| formula | space group | case | functional | computed largest gap near E_F [eV] | computed HOMO-LUMO energy gap ΔE_HL [eV] |
|---|---|---|---|---|---|
| Zr3GeO8 | #121 | Pt_{Zr} (4-fold site), 1-in-12 replacement | HSEsol | 3.871 | 3.871 |